When Os2RbS6 (#227) is calculated with MACE-MPA-0 (machine-learned potential), the ΔHf is -0.2 eV per atom. We ran MS2 on wurtzite gallium phosphide and found that its ΔHf is -0.4 eV per atom. Measurements on GaP (sphalerite, F-43m) find a formation enthalpy of -24.4 kcal/mol, or -0.529 eV/atom (298 K, dissociation pressure). We ran PBEsol on NbSiC2 (#156) and found that its ΔHf is 0.1 eV per atom. When 4H-SiC (P63mc) is calculated with MACE-MPA-0 (machine-learned potential), the ΔHf is -0.3 eV per atom. Measurements on it find a formation enthalpy of -66.6 kJ/mol (4H). We ran PBE on VTi11O24 (#25) and found that its ΔHf is -2.9 eV per atom. We ran PBEsol on AgCo2 (#140) and found that its ΔHf is 0.8 eV per atom. We ran PBE on HgZn7SeTe7 (Pm) and found that its ΔHf is -0.4 eV per atom. When SrSnBr4 (P4/nmm) is calculated with MACE-MPA-0+D3(BJ) (machine-learned potential), the ΔHf is -1.6 eV per atom. When SnCuAu2 (#187) is calculated with PBEsol, the ΔHf is 0.0 eV per atom. We ran PET-OMat-S (machine-learned potential) on In2PSb (#156) and found that its ΔHf is -0.1 eV per atom. When CdHg4SeTe4 (#160) is calculated with LDA+SOC (remark: doubtful: it includes the strain energy of another functional's geometry), the ΔHf is -0.2 eV per atom. We ran LAK on In2GaP2As (P3m1) and found that its ΔHf is -0.4 eV per atom.